Relaxed structures from a DFT study of interstitial Na at the threading edge (a-type) dislocation in SiC (P63mc)

They can include metastable forms and reference structures, such as a clean host or a free molecule. Learned potentials proposed many of the starting structures, and made any amorphous part.

The host after the guest has left (240 C and 240 Si atoms), relaxed in r2SCAN:
480
Lattice="13.9724 -16.1839 0.0157 16.7774 16.1839 -0.0009 0 0 10.0766" pbc="T T T"
Si 14.813 -13.962 0.017
Si 13.482 -11.263 0.017
Si 10.416 -11.235 0.028
Si 8.993 -8.572 0.021
Si 12.033 -8.587 0.013
Si 7.481 -5.977 0.013
Si 10.5 -5.938 0.009
Si 3.004 -3.274 0.011
Si 8.899 -3.331 0.01
Si 26.489 -0.408 0.035
Si 29.589 -0.442 0.021
Si 19.133 -0.258 0.037
Si 4.048 2.107 0.011
Si 7.649 2.098 0.017
Si 25.454 2.316 0.046
Si 28.487 2.257 0.027
Si 19.813 2.558 0.027
Si 18.181 5.116 0.012
Si 24.179 5.051 0.039
Si 21.182 5.184 0.038
Si 16.617 7.727 0.003
Si 19.65 7.719 0.015
Si 22.724 7.679 0.02
Si 21.198 10.241 0.011
Si 18.169 10.339 0.007
Si 16.807 13.042 0.005
Si 13.741 13.076 0.001
Si 4.8 -0.776 0.079
Si 7.106 -0.802 0.111
Si 23.282 -0.317 0.106
Si 22.544 2.513 0.064
C 16.807 2.419 1.834
C 14.841 -13.968 1.906
C 10.423 -11.253 1.91
C 13.493 -11.276 1.906
C 16.626 -11.315 1.907
C 8.99 -8.601 1.899
C 12.034 -8.606 1.899
C 15.114 -8.591 1.898
C 18.229 -8.572 1.895
C 21.329 -8.545 1.896
C 7.479 -6.013 1.885
C 10.498 -5.964 1.891
C 13.526 -5.906 1.89
C 16.612 -5.851 1.884
C 22.895 -5.771 1.885
C 19.748 -5.746 1.885
C 5.952 -3.477 1.854
C 8.9 -3.363 1.886
C 3.017 -3.269 1.893
C 11.846 -3.225 1.89
C 14.878 -3.167 1.881
C 18.006 -3.067 1.868
C 24.608 -3.086 1.902
C 21.363 -2.992 1.907
C 7.282 -0.756 1.939
C 4.667 -0.687 1.928
C 1.829 -0.496 1.88
C 10.023 -0.544 1.879
C 12.956 -0.456 1.874
C 15.948 -0.391 1.853
C 26.516 -0.418 1.923
C 29.582 -0.446 1.909
C 18.913 -0.153 1.918
C 4.106 2.093 1.896
C 7.507 2.058 1.899
C 10.772 2.214 1.883
C 28.508 2.249 1.911
C 13.868 2.298 1.867
C 25.474 2.298 1.92
C 22.519 2.42 1.941
C 19.726 2.567 1.889
C 5.818 4.813 1.886
C 8.975 4.886 1.891
C 12.099 4.974 1.881
C 15.148 5.043 1.874
C 24.176 5.008 1.913
C 18.153 5.108 1.886
C 21.177 5.122 1.907
C 22.72 7.642 1.895
C 10.467 7.669 1.882
C 13.559 7.7 1.882
C 16.609 7.717 1.886
C 19.65 7.687 1.891
C 21.197 10.211 1.883
C 18.174 10.327 1.889
C 12.052 10.386 1.884
C 15.135 10.377 1.887
C 16.813 13.029 1.892
C 13.758 13.061 1.892
C 23.37 -0.362 2.026
Si 13.207 -14.861 2.538
Si 11.917 -12.16 2.54
Si 15.016 -12.184 2.528
Si 10.496 -9.491 2.538
Si 13.563 -9.493 2.53
Si 16.667 -9.496 2.521
Si 19.786 -9.513 2.515
Si 8.995 -6.863 2.532
Si 5.944 -6.825 2.534
Si 12.026 -6.836 2.527
Si 15.089 -6.787 2.518
Si 18.205 -6.723 2.509
Si 21.319 -6.686 2.511
Si 4.445 -4.255 2.522
Si 7.45 -4.297 2.52
Si 10.416 -4.211 2.522
Si 13.406 -4.118 2.516
Si 16.5 -4.04 2.505
Si 22.961 -3.956 2.507
Si 26.132 -4.009 2.529
Si 19.695 -3.882 2.504
Si 5.968 -1.778 2.513
Si 8.718 -1.617 2.52
Si 3.184 -1.509 2.537
Si 11.562 -1.438 2.512
Si 14.541 -1.374 2.497
Si 17.571 -1.277 2.481
Si 24.878 -1.307 2.542
Si 27.992 -1.348 2.538
Si 5.722 0.963 2.469
Si 9.285 1.179 2.498
Si 2.37 1.252 2.509
Si 12.433 1.319 2.5
Si 15.456 1.39 2.494
Si 26.916 1.357 2.549
Si 18.327 1.6 2.478
Si 4.209 3.91 2.498
Si 7.42 3.893 2.493
Si 10.592 4.017 2.5
Si 13.678 4.088 2.503
Si 25.642 4.073 2.549
Si 16.686 4.17 2.506
Si 19.673 4.266 2.542
Si 8.927 6.72 2.504
Si 12.034 6.775 2.508
Si 15.096 6.811 2.514
Si 18.126 6.837 2.528
Si 21.179 6.835 2.543
Si 24.223 6.752 2.544
Si 19.662 9.409 2.53
Si 10.477 9.487 2.503
Si 13.583 9.483 2.514
Si 16.637 9.468 2.523
Si 15.253 12.146 2.521
Si 18.264 12.075 2.526
Si 17.057 14.803 2.522
Si 23.901 1.44 2.572
Si 22.634 4.181 2.564
Si 21.021 1.572 2.761
Si 21.62 -1.321 2.868
C 20.134 -0.177 2.861
C 5.952 -1.865 4.33
C 13.263 -14.864 4.437
C 11.946 -12.164 4.436
C 15.037 -12.187 4.429
C 10.512 -9.49 4.429
C 13.574 -9.498 4.426
C 16.675 -9.497 4.424
C 19.79 -9.522 4.424
C 9.002 -6.868 4.415
C 5.942 -6.829 4.414
C 12.028 -6.845 4.418
C 15.088 -6.791 4.418
C 18.209 -6.723 4.417
C 21.323 -6.686 4.42
C 4.438 -4.281 4.394
C 7.451 -4.326 4.396
C 10.413 -4.236 4.405
C 13.386 -4.132 4.41
C 16.486 -4.04 4.41
C 26.149 -4.005 4.433
C 19.699 -3.858 4.407
C 22.983 -3.948 4.421
C 8.748 -1.696 4.4
C 3.228 -1.529 4.412
C 11.525 -1.463 4.407
C 14.507 -1.393 4.394
C 28.048 -1.358 4.435
C 17.581 -1.274 4.358
C 24.944 -1.303 4.436
C 5.658 1.052 4.415
C 9.26 1.177 4.415
C 2.408 1.257 4.42
C 12.386 1.308 4.405
C 15.421 1.374 4.395
C 26.987 1.359 4.446
C 18.332 1.603 4.365
C 4.213 3.921 4.409
C 7.411 3.867 4.408
C 10.579 4.007 4.405
C 13.662 4.073 4.403
C 25.683 4.093 4.444
C 16.677 4.156 4.403
C 22.682 4.235 4.44
C 19.678 4.27 4.421
C 8.921 6.708 4.407
C 12.029 6.766 4.408
C 15.092 6.803 4.408
C 18.122 6.831 4.412
C 21.178 6.841 4.42
C 24.24 6.768 4.429
C 19.659 9.402 4.408
C 10.481 9.482 4.41
C 13.589 9.48 4.412
C 16.642 9.464 4.411
C 15.275 12.139 4.414
C 18.28 12.067 4.406
C 17.108 14.788 4.418
C 24.037 1.527 4.455
C 21.205 1.633 4.56
Si 18.986 -0.087 4.756
Si 16.636 -11.316 5.04
Si 15.118 -8.592 5.041
Si 18.232 -8.577 5.035
Si 21.33 -8.554 5.034
Si 10.496 -5.976 5.047
Si 13.518 -5.911 5.039
Si 16.606 -5.847 5.032
Si 22.906 -5.774 5.038
Si 19.749 -5.748 5.026
Si 8.892 -3.419 5.049
Si 3.042 -3.284 5.04
Si 11.82 -3.238 5.036
Si 14.847 -3.169 5.024
Si 17.978 -3.033 5.016
Si 21.394 -2.992 4.955
Si 4.786 -0.703 5.004
Si 12.907 -0.471 5.031
Si 15.928 -0.399 5.007
Si 7.5 2.015 5.033
Si 4.109 2.109 5.022
Si 10.754 2.207 5.028
Si 13.849 2.279 5.024
Si 16.823 2.393 5.034
Si 5.819 4.802 5.024
Si 8.969 4.862 5.018
Si 12.094 4.96 5.024
Si 15.146 5.027 5.031
Si 18.153 5.091 5.047
Si 10.469 7.657 5.024
Si 13.562 7.691 5.032
Si 16.611 7.707 5.041
Si 21.193 10.199 5.049
Si 18.183 10.32 5.042
Si 12.063 10.382 5.032
Si 15.148 10.369 5.038
Si 16.846 13.02 5.042
Si 13.792 13.055 5.041
Si 14.88 -13.97 5.054
Si 13.515 -11.278 5.053
Si 10.454 -11.242 5.067
Si 9.002 -8.595 5.059
Si 12.044 -8.607 5.051
Si 7.477 -6.029 5.051
Si 5.949 -3.522 5.051
Si 24.632 -3.082 5.059
Si 7.263 -1.02 5.098
Si 9.961 -0.561 5.057
Si 1.91 -0.504 5.062
Si 26.62 -0.398 5.076
Si 29.656 -0.449 5.064
Si 23.71 -0.138 5.113
Si 28.565 2.25 5.066
Si 25.572 2.349 5.092
Si 19.755 2.536 5.08
Si 22.622 2.514 5.119
Si 24.207 5.039 5.074
Si 21.18 5.119 5.059
Si 22.718 7.639 5.058
Si 19.647 7.68 5.05
C 19.007 -0.306 6.747
C 14.865 -13.966 6.948
C 13.505 -11.267 6.943
C 16.627 -11.307 6.935
C 9.007 -8.574 6.939
C 12.041 -8.592 6.938
C 15.116 -8.584 6.935
C 18.234 -8.575 6.934
C 21.332 -8.549 6.933
C 7.483 -5.998 6.925
C 10.494 -5.944 6.929
C 13.521 -5.895 6.929
C 16.613 -5.845 6.928
C 19.751 -5.737 6.923
C 22.88 -5.735 6.936
C 5.949 -3.5 6.912
C 3.035 -3.28 6.91
C 8.867 -3.349 6.916
C 11.814 -3.217 6.921
C 14.86 -3.163 6.916
C 18.004 -3.061 6.914
C 21.321 -2.829 6.879
C 5.128 -0.785 6.878
C 6.768 -0.809 6.89
C 2.03 -0.509 6.943
C 9.805 -0.548 6.935
C 12.875 -0.465 6.917
C 15.925 -0.412 6.895
C 23.538 -0.317 6.931
C 4.106 2.113 6.926
C 7.584 2.089 6.93
C 10.796 2.229 6.923
C 13.878 2.293 6.913
C 16.873 2.365 6.918
C 19.743 2.588 6.939
C 5.829 4.796 6.925
C 8.994 4.9 6.913
C 12.11 4.985 6.916
C 15.164 5.034 6.918
C 18.158 5.117 6.927
C 21.184 5.174 6.929
C 10.468 7.682 6.919
C 13.564 7.706 6.922
C 16.611 7.726 6.924
C 19.645 7.709 6.926
C 22.723 7.671 6.933
C 21.193 10.222 6.922
C 18.178 10.337 6.922
C 12.049 10.4 6.926
C 15.141 10.387 6.926
C 16.841 13.033 6.925
C 13.772 13.069 6.929
C 10.444 -11.239 6.953
C 24.591 -3.058 6.951
C 26.591 -0.41 6.961
C 29.672 -0.449 6.951
C 25.53 2.32 6.977
C 28.544 2.253 6.956
C 22.655 2.569 6.97
C 24.214 5.064 6.954
Si 18.132 -4.876 7.539
Si 21.31 -4.77 7.534
Si 4.575 -2.494 7.55
Si 13.257 -2.253 7.548
Si 16.332 -2.193 7.535
Si 19.513 -2.033 7.492
Si 14.307 0.514 7.54
Si 17.342 0.582 7.494
Si 20.122 0.888 7.527
Si 9.127 3.091 7.548
Si 12.282 3.191 7.546
Si 15.323 3.254 7.546
Si 7.388 5.772 7.543
Si 10.521 5.859 7.544
Si 13.615 5.917 7.549
Si 12.019 8.597 7.549
Si 16.522 -13.11 7.572
Si 13.36 -13.044 7.58
Si 11.993 -10.362 7.579
Si 15.083 -10.387 7.567
Si 18.228 -10.431 7.561
Si 8.967 -10.305 7.59
Si 7.488 -7.711 7.577
Si 10.522 -7.698 7.573
Si 13.568 -7.685 7.564
Si 16.661 -7.667 7.556
Si 19.775 -7.612 7.552
Si 22.874 -7.592 7.558
Si 5.954 -5.183 7.57
Si 8.96 -5.094 7.572
Si 11.967 -5 7.56
Si 15.023 -4.96 7.551
Si 24.485 -4.864 7.564
Si 7.338 -2.545 7.572
Si 10.245 -2.328 7.56
Si 26.25 -2.19 7.577
Si 23.063 -2.074 7.559
Si 3.754 0.34 7.569
Si 8.088 0.336 7.582
Si 0.558 0.447 7.567
Si 11.237 0.452 7.557
Si 28.211 0.487 7.59
Si 25.169 0.563 7.618
Si 22.326 0.875 7.593
Si 5.839 2.925 7.565
Si 27.083 3.186 7.6
Si 24.138 3.344 7.624
Si 18.252 3.387 7.576
Si 21.194 3.482 7.595
Si 16.642 5.973 7.56
Si 19.658 5.992 7.576
Si 22.714 5.96 7.588
Si 21.186 8.51 7.572
Si 15.096 8.613 7.557
Si 18.14 8.592 7.564
Si 19.724 11.158 7.563
Si 13.63 11.287 7.556
Si 16.7 11.263 7.56
Si 18.419 13.901 7.56
Si 15.376 13.961 7.56
C 5.958 -5.152 9.442
C 15.038 -4.951 9.45
C 18.143 -4.877 9.442
C 21.306 -4.766 9.448
C 4.517 -2.48 9.432
C 7.394 -2.503 9.438
C 10.293 -2.305 9.45
C 13.305 -2.238 9.446
C 16.378 -2.186 9.438
C 19.567 -2.054 9.447
C 3.561 0.367 9.437
C 8.281 0.375 9.439
C 11.341 0.475 9.439
C 14.387 0.532 9.43
C 17.454 0.595 9.412
C 20.398 0.881 9.447
C 12.317 3.21 9.442
C 15.356 3.276 9.425
C 18.295 3.389 9.443
C 10.529 5.872 9.448
C 13.625 5.931 9.443
C 16.654 5.979 9.446
C 12.016 8.606 9.447
C 15.093 8.621 9.449
C 14.428 -15.725 9.467
C 16.489 -13.102 9.474
C 13.316 -13.038 9.474
C 11.975 -10.359 9.47
C 15.07 -10.382 9.468
C 18.226 -10.433 9.467
C 8.948 -10.311 9.472
C 7.489 -7.698 9.456
C 10.52 -7.694 9.461
C 13.566 -7.678 9.461
C 16.663 -7.665 9.458
C 19.773 -7.604 9.457
C 22.873 -7.585 9.459
C 8.976 -5.077 9.454
C 11.981 -4.987 9.456
C 24.471 -4.858 9.463
C 26.2 -2.185 9.475
C 23.005 -2.087 9.476
C 25.006 0.544 9.514
C 28.116 0.49 9.479
C 22.021 0.841 9.475
C 5.841 2.885 9.462
C 9.157 3.108 9.455
C 27.031 3.186 9.482
C 24.083 3.32 9.495
C 21.199 3.519 9.458
C 7.387 5.775 9.45
C 19.663 6.008 9.454
C 22.716 5.971 9.464
C 21.192 8.522 9.453
C 18.137 8.6 9.452
C 19.711 11.165 9.452
C 13.612 11.295 9.452
C 16.683 11.273 9.453
C 18.368 13.913 9.451
C 15.326 13.969 9.455
Si 18.031 -3.052 10.048
Si 16.014 -0.387 10.045
Si 16.921 2.379 10.042
Si 16.61 -11.304 10.086
Si 15.11 -8.579 10.081
Si 18.23 -8.574 10.073
Si 21.33 -8.544 10.073
Si 13.53 -5.884 10.077
Si 16.62 -5.837 10.065
Si 19.745 -5.745 10.059
Si 22.877 -5.74 10.063
Si 5.949 -3.436 10.069
Si 11.85 -3.198 10.078
Si 14.894 -3.146 10.065
Si 24.565 -3.053 10.082
Si 21.301 -2.903 10.076
Si 1.899 -0.499 10.074
Si 9.944 -0.523 10.077
Si 12.96 -0.445 10.066
Si 10.85 2.241 10.068
Si 13.931 2.308 10.057
Si 5.828 4.793 10.064
Si 9.009 4.912 10.068
Si 12.129 4.995 10.065
Si 15.182 5.044 10.066
Si 10.474 7.687 10.062
Si 13.569 7.713 10.069
Si 12.043 10.404 10.068
Si 15.132 10.391 10.076

The defect in the perfect supercell (240 C, 1 Na and 240 Si atoms, charge +1), relaxed in r2SCAN:
481
Lattice="15.3883 -15.992 0 15.3883 15.992 0 0 0 10.0766" pbc="T T T"
Si 12.306 -10.651 0
Si 15.393 -10.651 0
Si 13.85 -7.99 -0.001
Si 26.155 -2.673 -0.001
Si 3.088 0 -0.001
Si 24.611 0 0
Si 16.932 13.319 -0.001
C 13.85 -13.318 1.888
C 17.01 -13.278 1.85
C 12.305 -10.655 1.89
C 15.395 -10.655 1.89
C 18.483 -10.644 1.885
C 7.688 -7.989 1.886
C 10.769 -7.991 1.888
C 13.85 -7.993 1.888
C 16.931 -7.991 1.888
C 20.011 -7.989 1.886
C 6.154 -5.328 1.887
C 9.232 -5.328 1.887
C 12.31 -5.329 1.888
C 15.389 -5.329 1.888
C 18.468 -5.328 1.887
C 21.546 -5.328 1.887
C 24.621 -5.335 1.887
C 4.617 -2.665 1.888
C 7.695 -2.665 1.887
C 10.772 -2.665 1.887
C 13.85 -2.665 1.887
C 16.927 -2.665 1.887
C 20.004 -2.665 1.887
C 23.082 -2.665 1.888
C 26.159 -2.673 1.89
C 0.007 -0.003 1.888
C 3.085 0.003 1.89
C 6.161 0.001 1.887
C 9.236 -0.001 1.887
C 12.312 -0.001 1.887
C 15.388 -0.001 1.887
C 18.463 -0.001 1.887
C 21.539 0 1.887
C 24.614 0.003 1.89
C 27.692 -0.004 1.888
C 4.64 2.671 1.885
C 7.704 2.666 1.886
C 10.775 2.663 1.886
C 13.85 2.663 1.886
C 16.924 2.663 1.886
C 19.996 2.666 1.886
C 23.06 2.671 1.885
C 26.077 2.714 1.85
C 6.163 5.334 1.886
C 9.236 5.328 1.886
C 12.312 5.326 1.886
C 15.388 5.326 1.886
C 18.463 5.328 1.886
C 21.536 5.334 1.886
C 24.605 5.348 1.885
C 7.697 7.996 1.887
C 10.771 7.987 1.886
C 13.85 7.987 1.886
C 16.929 7.987 1.886
C 20.003 7.996 1.887
C 12.305 10.639 1.885
C 15.394 10.639 1.885
C 18.467 10.657 1.887
C 13.85 13.231 1.85
C 16.928 13.319 1.89
Si 15.537 -14.129 2.44
Si 29.238 -1.059 2.44
Si 27.551 1.863 2.44
Si 13.849 -11.532 2.519
Si 16.952 -11.511 2.52
Si 9.224 -8.869 2.518
Si 12.308 -8.872 2.52
Si 15.391 -8.872 2.52
Si 18.475 -8.869 2.518
Si 21.548 -8.881 2.518
Si 7.692 -6.214 2.519
Si 10.771 -6.213 2.519
Si 13.85 -6.213 2.519
Si 16.928 -6.213 2.519
Si 20.007 -6.214 2.518
Si 23.081 -6.221 2.518
Si 6.158 -3.554 2.519
Si 9.234 -3.552 2.519
Si 12.311 -3.552 2.519
Si 15.388 -3.552 2.519
Si 18.465 -3.552 2.519
Si 21.541 -3.554 2.519
Si 24.614 -3.561 2.52
Si 1.553 -0.896 2.519
Si 4.628 -0.89 2.52
Si 7.7 -0.889 2.519
Si 10.774 -0.889 2.518
Si 13.85 -0.889 2.518
Si 16.925 -0.889 2.518
Si 19.999 -0.889 2.519
Si 23.072 -0.89 2.52
Si 26.146 -0.896 2.519
Si 3.123 1.78 2.52
Si 6.173 1.777 2.518
Si 9.24 1.775 2.518
Si 12.313 1.775 2.518
Si 15.387 1.775 2.518
Si 18.459 1.775 2.518
Si 21.526 1.777 2.518
Si 24.576 1.78 2.52
Si 4.63 4.45 2.518
Si 7.7 4.442 2.518
Si 10.774 4.438 2.518
Si 13.85 4.438 2.518
Si 16.925 4.439 2.518
Si 19.999 4.442 2.518
Si 23.069 4.45 2.518
Si 26.136 4.481 2.52
Si 9.233 7.102 2.518
Si 12.31 7.099 2.518
Si 15.389 7.099 2.518
Si 18.466 7.102 2.518
Si 21.54 7.111 2.518
Si 10.765 9.757 2.518
Si 13.85 9.756 2.518
Si 16.934 9.757 2.518
Si 20.007 9.771 2.518
Si 12.291 12.398 2.519
Si 15.409 12.398 2.519
Si 18.473 12.431 2.52
Na 29.238 0.889 3.442
C 15.445 -14.182 4.429
C 13.85 -11.52 4.417
C 16.938 -11.536 4.413
C 9.228 -8.876 4.412
C 12.307 -8.874 4.414
C 15.392 -8.874 4.414
C 18.471 -8.876 4.412
C 21.546 -8.883 4.412
C 7.693 -6.215 4.413
C 10.77 -6.214 4.413
C 13.85 -6.215 4.414
C 16.929 -6.214 4.413
C 20.006 -6.215 4.413
C 23.081 -6.221 4.413
C 6.157 -3.553 4.413
C 9.234 -3.552 4.413
C 12.311 -3.553 4.413
C 15.388 -3.553 4.413
C 18.466 -3.552 4.413
C 21.542 -3.553 4.413
C 24.615 -3.561 4.414
C 29.238 -0.954 4.429
C 1.564 -0.903 4.417
C 4.626 -0.89 4.414
C 7.699 -0.889 4.413
C 10.774 -0.889 4.413
C 13.85 -0.889 4.413
C 16.925 -0.889 4.413
C 20 -0.889 4.413
C 23.073 -0.89 4.414
C 26.135 -0.903 4.417
C 3.094 1.781 4.413
C 6.165 1.777 4.412
C 9.237 1.776 4.412
C 12.312 1.775 4.412
C 15.387 1.775 4.412
C 18.462 1.776 4.412
C 21.534 1.777 4.412
C 24.605 1.781 4.413
C 27.642 1.81 4.429
C 4.623 4.446 4.412
C 7.697 4.441 4.412
C 10.773 4.44 4.412
C 13.85 4.439 4.412
C 16.926 4.44 4.412
C 20.002 4.441 4.412
C 23.076 4.446 4.412
C 26.149 4.456 4.413
C 9.233 7.104 4.412
C 12.31 7.103 4.412
C 15.389 7.103 4.412
C 18.467 7.104 4.412
C 21.542 7.109 4.412
C 10.768 9.764 4.412
C 13.85 9.765 4.412
C 16.932 9.764 4.412
C 20.007 9.771 4.413
C 12.306 12.422 4.413
C 15.394 12.422 4.413
C 18.472 12.431 4.414
Si 12.3 -10.642 5.04
Si 15.399 -10.642 5.04
Si 18.479 -10.648 5.037
Si 7.689 -7.99 5.037
Si 10.767 -7.987 5.038
Si 13.849 -7.988 5.039
Si 16.932 -7.986 5.038
Si 20.01 -7.99 5.037
Si 6.155 -5.33 5.037
Si 9.232 -5.327 5.037
Si 12.31 -5.327 5.038
Si 15.389 -5.327 5.037
Si 18.467 -5.327 5.037
Si 21.544 -5.33 5.037
Si 24.618 -5.339 5.037
Si 4.622 -2.668 5.038
Si 7.697 -2.665 5.037
Si 10.773 -2.664 5.037
Si 13.85 -2.664 5.037
Si 16.926 -2.664 5.037
Si 20.002 -2.665 5.037
Si 23.077 -2.668 5.038
Si 26.15 -2.683 5.039
Si 3.099 0.001 5.039
Si 6.166 0 5.037
Si 9.238 0 5.037
Si 12.312 -0.001 5.037
Si 15.387 -0.001 5.037
Si 18.462 0 5.037
Si 21.534 0 5.037
Si 24.6 0.001 5.04
Si 4.635 2.67 5.037
Si 7.703 2.665 5.037
Si 10.775 2.663 5.037
Si 13.85 2.663 5.037
Si 16.924 2.663 5.037
Si 19.996 2.665 5.037
Si 23.064 2.67 5.037
Si 6.163 5.334 5.036
Si 9.236 5.328 5.036
Si 12.312 5.326 5.036
Si 15.388 5.326 5.036
Si 18.463 5.328 5.037
Si 21.536 5.334 5.037
Si 24.608 5.344 5.037
Si 7.696 7.994 5.037
Si 10.771 7.987 5.037
Si 13.85 7.986 5.036
Si 16.928 7.987 5.037
Si 20.003 7.994 5.037
Si 12.306 10.643 5.036
Si 15.393 10.643 5.036
Si 18.47 10.653 5.037
Si 16.938 13.309 5.039
Si 13.85 -13.253 5.087
Si 16.965 -13.304 5.054
Si 0.063 -0.035 5.087
Si 27.637 -0.036 5.087
Si 26.123 2.688 5.055
Si 13.85 13.284 5.054
C 13.849 -13.318 6.948
C 16.94 -13.318 6.938
C 12.307 -10.656 6.928
C 15.392 -10.656 6.928
C 18.473 -10.654 6.924
C 7.691 -7.992 6.925
C 10.769 -7.992 6.926
C 13.85 -7.993 6.927
C 16.93 -7.992 6.926
C 20.008 -7.992 6.925
C 6.154 -5.329 6.926
C 9.232 -5.329 6.926
C 12.31 -5.329 6.926
C 15.389 -5.329 6.926
C 18.467 -5.329 6.926
C 21.545 -5.329 6.926
C 24.621 -5.334 6.926
C 4.617 -2.665 6.926
C 7.695 -2.665 6.926
C 10.772 -2.665 6.926
C 13.85 -2.666 6.926
C 16.927 -2.665 6.926
C 20.005 -2.665 6.926
C 23.082 -2.665 6.926
C 26.158 -2.67 6.927
C 0.007 -0.003 6.948
C 3.083 0.001 6.927
C 6.159 0 6.926
C 9.235 -0.001 6.925
C 12.311 -0.001 6.925
C 15.388 -0.001 6.925
C 18.464 -0.001 6.925
C 21.54 0 6.926
C 24.616 0.001 6.927
C 27.692 -0.003 6.948
C 4.626 2.667 6.924
C 7.699 2.665 6.925
C 10.774 2.663 6.925
C 13.85 2.663 6.925
C 16.925 2.663 6.925
C 20 2.665 6.925
C 23.073 2.667 6.924
C 26.147 2.674 6.938
C 6.16 5.332 6.925
C 9.235 5.329 6.925
C 12.311 5.327 6.925
C 15.388 5.327 6.925
C 18.464 5.329 6.925
C 21.539 5.332 6.925
C 24.615 5.338 6.924
C 7.696 7.996 6.925
C 10.771 7.991 6.925
C 13.85 7.99 6.924
C 16.928 7.991 6.925
C 20.003 7.996 6.925
C 12.308 10.652 6.923
C 15.391 10.652 6.923
C 18.467 10.658 6.926
C 13.85 13.312 6.937
C 16.929 13.322 6.927
Si 12.299 -12.426 7.564
Si 15.4 -12.426 7.564
Si 18.486 -12.427 7.554
Si 10.765 -9.765 7.557
Si 13.849 -9.766 7.558
Si 16.934 -9.765 7.557
Si 20.014 -9.766 7.556
Si 9.229 -7.103 7.557
Si 12.309 -7.103 7.558
Si 15.39 -7.103 7.558
Si 18.47 -7.103 7.557
Si 21.547 -7.105 7.557
Si 26.159 -4.451 7.557
Si 4.617 -4.443 7.557
Si 7.694 -4.441 7.557
Si 10.771 -4.441 7.557
Si 13.85 -4.441 7.557
Si 16.928 -4.441 7.557
Si 20.005 -4.441 7.557
Si 23.082 -4.443 7.557
Si 3.082 -1.779 7.558
Si 6.159 -1.777 7.557
Si 9.235 -1.777 7.557
Si 12.311 -1.777 7.557
Si 15.388 -1.777 7.557
Si 18.464 -1.777 7.557
Si 21.541 -1.777 7.557
Si 24.617 -1.779 7.558
Si 27.695 -1.793 7.564
Si 1.555 0.894 7.564
Si 4.626 0.891 7.557
Si 7.7 0.889 7.557
Si 10.774 0.887 7.557
Si 13.85 0.887 7.556
Si 16.925 0.887 7.557
Si 19.999 0.889 7.557
Si 23.073 0.891 7.557
Si 26.144 0.894 7.564
Si 29.238 0.889 7.563
Si 6.166 3.557 7.556
Si 9.238 3.552 7.556
Si 12.312 3.55 7.556
Si 15.387 3.55 7.556
Si 18.461 3.552 7.556
Si 21.533 3.557 7.556
Si 24.601 3.565 7.554
Si 7.699 6.219 7.556
Si 10.774 6.214 7.556
Si 13.85 6.213 7.556
Si 16.926 6.214 7.556
Si 20 6.219 7.556
Si 23.074 6.226 7.556
Si 9.234 8.88 7.556
Si 12.31 8.874 7.555
Si 15.389 8.874 7.555
Si 18.465 8.88 7.556
Si 21.54 8.887 7.557
Si 13.85 11.527 7.554
Si 16.929 11.541 7.557
Si 15.392 14.2 7.564
C 18.488 -12.425 9.442
C 20.013 -9.767 9.45
C 6.165 3.557 9.45
C 21.534 3.557 9.45
C 24.6 3.566 9.442
C 10.773 6.215 9.45
C 13.85 6.214 9.45
C 16.926 6.215 9.45
C 23.074 6.225 9.45
C 12.31 8.875 9.449
C 15.389 8.875 9.449
C 13.85 11.526 9.441
C 12.303 -12.433 9.456
C 15.396 -12.433 9.456
C 10.767 -9.769 9.452
C 13.85 -9.772 9.454
C 16.932 -9.769 9.452
C 9.23 -7.105 9.451
C 12.31 -7.106 9.452
C 15.389 -7.106 9.452
C 18.469 -7.105 9.451
C 21.548 -7.105 9.451
C 4.615 -4.442 9.451
C 7.693 -4.441 9.451
C 10.771 -4.442 9.451
C 13.85 -4.442 9.451
C 16.928 -4.442 9.451
C 20.006 -4.441 9.451
C 23.084 -4.442 9.451
C 26.161 -4.447 9.452
C 3.077 -1.776 9.453
C 6.156 -1.776 9.452
C 9.233 -1.777 9.451
C 12.311 -1.778 9.451
C 15.388 -1.778 9.451
C 18.466 -1.777 9.451
C 21.544 -1.776 9.452
C 24.622 -1.776 9.454
C 27.7 -1.785 9.455
C 1.546 0.894 9.456
C 4.622 0.891 9.452
C 7.698 0.889 9.451
C 10.774 0.887 9.451
C 13.85 0.886 9.451
C 16.926 0.887 9.451
C 20.002 0.889 9.451
C 23.078 0.891 9.452
C 26.153 0.894 9.456
C 29.238 0.889 9.455
C 9.238 3.553 9.45
C 12.312 3.551 9.45
C 15.387 3.551 9.45
C 18.462 3.553 9.45
C 7.699 6.22 9.45
C 20 6.22 9.45
C 9.235 8.882 9.451
C 18.464 8.882 9.451
C 21.54 8.887 9.451
C 16.927 11.545 9.452
C 15.388 14.208 9.455
Si 16.956 -13.309 10.042
Si 26.131 2.683 10.042
Si 13.85 13.294 10.042
Si 13.85 -13.319 10.069
Si 18.478 -10.649 10.072
Si 7.689 -7.99 10.075
Si 10.769 -7.989 10.075
Si 16.93 -7.989 10.075
Si 20.01 -7.99 10.075
Si 6.155 -5.329 10.075
Si 9.232 -5.328 10.075
Si 12.31 -5.328 10.075
Si 15.389 -5.328 10.075
Si 18.467 -5.328 10.075
Si 21.544 -5.329 10.075
Si 24.62 -5.335 10.075
Si 4.62 -2.666 10.075
Si 7.696 -2.665 10.075
Si 10.773 -2.665 10.075
Si 13.85 -2.665 10.075
Si 16.926 -2.665 10.075
Si 20.003 -2.665 10.075
Si 23.079 -2.666 10.075
Si 0.006 -0.003 10.069
Si 6.162 0 10.075
Si 9.237 -0.001 10.075
Si 12.312 -0.001 10.075
Si 15.387 -0.001 10.075
Si 18.463 -0.001 10.075
Si 21.537 0 10.075
Si 27.693 -0.003 10.069
Si 4.633 2.669 10.072
Si 7.703 2.665 10.074
Si 10.775 2.663 10.075
Si 13.85 2.662 10.075
Si 16.924 2.663 10.075
Si 19.997 2.665 10.074
Si 23.066 2.669 10.072
Si 6.163 5.334 10.074
Si 9.236 5.328 10.074
Si 12.312 5.326 10.074
Si 15.388 5.326 10.074
Si 18.463 5.328 10.074
Si 21.536 5.334 10.074
Si 24.61 5.343 10.072
Si 7.697 7.996 10.075
Si 10.771 7.988 10.074
Si 13.85 7.987 10.074
Si 16.928 7.988 10.074
Si 20.003 7.996 10.075
Si 12.307 10.646 10.072
Si 15.392 10.646 10.072
Si 18.468 10.657 10.075
